crystal & symmetry & case & method & remark & result \\
\hline
UNi4Sn & F-43m & - & PBEsol+SOC & - & mean density of states in a window of roughly ±0.4 eV centred on EF 1.480 states/eV per atom \\
half-Heusler YbPtSb & - & - & WC & - & mean density of states in a window of roughly ±0.4 eV centred on EF 5.299 states/eV per atom \\
Pb2Bi2S5 & - & freestanding sheet, two monolayers in the same orientation, sulfur above bismuth & r²SCAN+rVV10 & - & binding energy per unit area between the two layers 0.270 J/m² \\
GeP & - & sheet, two layers, parallel, P over Ge & r²SCAN+D3(BJ) & - & computed band gap Eg 0.74 eV \\
MgCdSc4O2 & R-3m, no. 166 & (1,1) superlattice & SevenNet-l3i5 (machine-learned potential) & - & atomic volume 17.1 Å³/atom \\
PdPtIn3Ga & Cmme, no. 67 & (1,1) superlattice & PET-MAD-S 1.6 (machine-learned potential) & - & GH 18.05 GPa; Young's modulus (Voigt–Reuss–Hill average) 50.71 GPa; maximum phonon frequency at Γ (simulation cell) 191.5 cm-1; Hill-averaged Poisson ratio 0.405; longitudinal acoustic velocity (polycrystalline average) 3.453 km/s; aggregate shear-wave velocity VS 1.381 km/s \\
MnCdSe2 & P-3m1, no. 164 & (3,3) superlattice & PBEsol+DMFT & not the ground state & computed band gap Eg 0.29 eV \\
ZrSnS2TeSe & Pm, no. 6 & (1,1) superlattice & vdW-DF2 & doubtful: it includes the strain energy of another functional's geometry & E_form -0.77 eV atom⁻¹ \\